DFT results

Within RPBE//r2SCAN+rVV10, the reaction O(surface) + F2(g) → 2 F(surface) + 1/2 O2(g) on SiO$_{2}$(0001) α-quartz surface bearing 9.7 F atoms per square nanometre, after each of 2.1 O atoms per square nanometre was swapped for 2 F atoms (lateral cell area of 1.44 nm²) (remark: not checked against measurements) is found to have a mean reaction energy between zero coverage and this coverage of -3.68 eV. Within RPBE//r2SCAN+rVV10, the reaction I(g) → I(surface) on bare 2×2-reconstructed Si(111) containing adatoms and rest atoms, following iodine adsorption to 10.4 × 10¹⁴ cm⁻² (lateral cell area of 1.53 nm²) (remark: r2SCAN+rVV10 missed its lab check on metals; a rebuilt layer, which a real surface needn't reach) is found to have a mean reaction energy between zero coverage and this coverage of -1.78 eV. Within rev-vdW-DF2//r2SCAN+rVV10, the reaction 1/2 O2(g) → O(surface) on rearranged form of bare C54-TiSi$_{2}$(001), after adsorbing 0.6 O per nm² (lateral cell area of 1.57 nm²) (remark: not checked against measurements; a rebuilt layer, which a real surface needn't reach) is found to have a mean reaction energy between zero coverage and this coverage of -4.39 eV. Within rev-vdW-DF2//r2SCAN+rVV10, the reaction HBr(g) → Br(surface) + 1/2 H2(g) on clean Nb(110) surface after uptake of 9.8 Br atoms/nm² (lateral cell area of 0.92 nm²) (remark: r2SCAN+rVV10 missed its lab check) is found to have a mean reaction energy between zero coverage and this coverage of -2.10 eV. The reaction O(surface) + 2 HCl(g) → 2 Cl(surface) + H2O(g) on initially clean hexagonal La$_{2}$O$_{3}$(0001) slab in which 1.7 O nm⁻² have each been replaced by 2 Cl (lateral cell area of 1.20 nm²) was studied in HSE06//r2SCAN+rVV10 (remark: not checked against measurements), where its mean reaction energy between zero coverage and this coverage equals -2.53 eV and its avg. reaction energy, initial coverage 0.8 nm⁻², final coverage as stated equals -2.53 eV. The reaction I(g) → I(surface) on clean Rh(100) surface after uptake of 7.0 I atoms/nm² (lateral cell area of 1.15 nm²) was studied in rev-vdW-DF2//r2SCAN+rVV10 (remark: r2SCAN+rVV10 missed its lab check; r2SCAN+rVV10's magnetism here may be an artefact), where its mean reaction energy between zero coverage and this coverage equals -3.20 eV. The reaction N(surface) + 3/2 Br2(g) → 3 Br(surface) + 1/2 N2(g) on initially bare β-Si$_{3}$N$_{4}$(10-10) surface after substitution of 3 Br for each of 4.5 N atoms per nm² (lateral cell area of 1.32 nm²) was studied in HSE06//r2SCAN+rVV10 (remark: not checked against measurements; a rebuilt layer, which a real surface needn't reach), where its mean reaction energy between zero coverage and this coverage equals -3.97 eV. The reaction H2O(g) → O(surface) + H2(g) on O-adsorbed GaAs(110) (θ = 13.3 O/nm², initially adsorbate-free surface) (lateral cell area of 1.35 nm²) was studied in (RPA+rSE)@PBEsol//r2SCAN+rVV10 (remark: r2SCAN+rVV10 missed its lab check on metals; a rebuilt layer, which a real surface needn't reach), where its mean reaction energy between zero coverage and this coverage equals -0.39 eV. Within RPBE//r2SCAN+rVV10, the reaction H2S(g) → S(surface) + H2(g) on initially bare TiN(100), after adsorbing 11.2 S per nm² (0.71 nm² cell) (remark: not checked against measurements; a rebuilt layer, which a real surface needn't reach) is found to have a mean reaction energy between zero coverage and this coverage of 0.10 eV. The reaction HBr(g) → Br(surface) + 1/2 H2(g) on clean Ru(10-10) surface after uptake of 17.4 Br atoms/nm² (lateral cell area of 0.92 nm²) was studied in RPBE//r2SCAN+rVV10 (remark: r2SCAN+rVV10 missed its lab check; a lower structure may exist; a rebuilt layer, which a real surface needn't reach; its electronic state is in doubt; r2SCAN+rVV10's magnetism here may be an artefact), where its mean reaction energy between zero coverage and this coverage equals -0.21 eV. Within r2SCAN+rVV10, the reaction OH(surface) + 1/2 Br2(g) → Br(surface) + 1/2 O2(g) + 1/2 H2(g) on hydroxylated rutile SnO2(110), with 4.7 terminal OH and 4.7 bridging OH per nm², after replacing 4.7 OH per nm² by Br (1.29 nm² cell) (remark: not checked against measurements; sensitive to the slab's thickness) is found to have a mean reaction energy between zero coverage and this coverage of 1.68 eV. Within RPBE//r2SCAN+rVV10, the reaction O(g) → O(surface) on initially bare NiSi(010), in the setting Pnma, whose b is the shortest axis, after adsorbing 0.9 O per nm² (1.13 nm² cell) (remark: not checked against measurements; a rebuilt layer, which a real surface needn't reach; the starting surface has a lower form) is found to have a mean reaction energy between zero coverage and this coverage of -5.89 eV. The reaction O(surface) + Br2(g) → 2 Br(surface) + 1/2 O2(g) on Br-substituted α-Al$_{2}$O$_{3}$(1-102) (initially bare, 6.6 O replaced per nm², 2 Br per replaced O) (lateral cell area of 1.22 nm²) was studied in rev-vdW-DF2//r2SCAN+rVV10 (remark: not checked against measurements; a rebuilt layer, which a real surface needn't reach), where its mean reaction energy between zero coverage and this coverage equals 1.15 eV. Within RPBE//r2SCAN+rVV10, the reaction O(g) → O(surface) on Cl-terminated Ge(111) (one Cl per top Ge) with 7.2 O per nm² adsorbed (lateral cell area of 1.25 nm²) (remark: r2SCAN+rVV10 missed its lab check on metals; a rebuilt layer, which a real surface needn't reach) is found to have a mean reaction energy between zero coverage and this coverage of -4.58 eV. The reaction 1/2 F2(g) → F(surface) on initially clean, unterminated 4H-SiC(11-20) after adsorbing 3.7 nm⁻² of F (lateral cell area of 1.07 nm²) was studied in r2SCAN+rVV10 (remark: this method missed its lab check on metals), where its mean reaction energy between zero coverage and this coverage equals -4.77 eV and its avg. reaction energy, initial coverage 1.9 nm⁻², final coverage as stated equals -4.75 eV. The reaction HBr(g) → Br(surface) + 1/2 H2(g) on clean Pd(111) surface after uptake of 3.8 Br atoms/nm² (lateral cell area of 0.79 nm²) was studied in r2SCAN+rVV10 (remark: this method missed its lab check; its electronic state is in doubt; r2SCAN+rVV10's magnetism here may be an artefact), where its mean reaction energy between zero coverage and this coverage equals -1.61 eV. The reaction N(surface) + 2 H2O(g) → 2 O(surface) + NH3(g) + 1/2 H2(g) on initially clean ZrN(100) with 7.2 nm⁻² of N replaced, each by 2 O (lateral cell area of 0.84 nm²) was studied in rev-vdW-DF2//r2SCAN+rVV10 (remark: not checked against measurements; a rebuilt layer, which a real surface needn't reach), where its mean reaction energy between zero coverage and this coverage equals -2.72 eV and its avg. reaction energy, initial coverage 4.8 nm⁻², final coverage as stated equals -3.74 eV. The reaction O(surface) + 2 HF(g) → 2 F(surface) + H2O(g) on rearranged model of F-containing a-HfO$_{2}$ with O replaced at an areal density of 2.5 nm⁻² by 2 F per O (lateral cell area of 1.20 nm²) was studied in r2SCAN+rVV10 (remark: not checked against measurements; a rebuilt layer, which a real surface needn't reach; one patch of a glass that a learned potential made; the slab may be too thin), where its avg. reaction energy, initial coverage 1.7 nm⁻², final coverage as stated equals -1.45 eV. Within HSE06//r2SCAN+rVV10, the reaction 2 N(surface) + 3 H2O(g) → 3 O(surface) + 2 NH3(g) on initially bare GaN(10-10), after replacing 2 N by 3 O at 6.1 places per nm² (0.99 nm² cell) (remark: not checked against measurements) is found to have a mean reaction energy between zero coverage and this coverage of -2.60 eV and an avg. reaction energy, initial coverage 4.1 nm⁻², final coverage as stated of -2.44 eV. Within rev-vdW-DF2//r2SCAN+rVV10, the reaction O(g) → O(surface) on clean Ir(111) surface after uptake of 1.3 O atoms/nm² (lateral cell area of 0.76 nm²) (remark: r2SCAN+rVV10 missed its lab check) is found to have a mean reaction energy between zero coverage and this coverage of -5.01 eV. The reaction OH(surface) + HBr(g) → Br(surface) + H2O(g) on hydroxylated monoclinic ZrO2(001), with 7.5 bridging OH per nm², after replacing 5.6 OH per nm² by Br (1.07 nm² cell) was studied in r2SCAN+rVV10 (remark: not checked against measurements), where its mean reaction energy between zero coverage and this coverage equals 0.02 eV and its avg. reaction energy, initial coverage 3.7 nm⁻², final coverage as stated equals 0.11 eV. Within RPBE//r2SCAN+rVV10, the reaction NH3(g) → N(surface) + 3/2 H2(g) on clean Ag(111) surface after uptake of 10.4 N atoms/nm² (lateral cell area of 0.86 nm²) (remark: r2SCAN+rVV10 missed its lab check; a rebuilt layer, which a real surface needn't reach) is found to have a mean reaction energy between zero coverage and this coverage of 3.82 eV. Within HSE06//r2SCAN+rVV10, the reaction O(surface) + 2 HBr(g) → 2 Br(surface) + H2O(g) on initially bare bixbyite Y2O3(111), after replacing 4.6 O per nm² by 2 Br each (1.94 nm² cell) (remark: not checked against measurements; a rebuilt layer, which a real surface needn't reach) is found to have a mean reaction energy between zero coverage and this coverage of -2.24 eV and an avg. reaction energy, initial coverage 3.1 nm⁻², final coverage as stated of -1.02 eV. The reaction H2O(g) → O(surface) + H2(g) on initially bare InP(110), after adsorbing 4.1 O per nm² (1.47 nm² cell) was studied in HSE06//r2SCAN+rVV10 (remark: r2SCAN+rVV10 missed its lab check on metals; a rebuilt layer, which a real surface needn't reach), where its mean reaction energy between zero coverage and this coverage equals -0.28 eV.